Calculated properties

## Al4NiCo2Ru in P4/mmm
PBEsol results
θ_D from the mean sound velocity: 587.0 K
DOS spin polarization near E_F: 1.10 %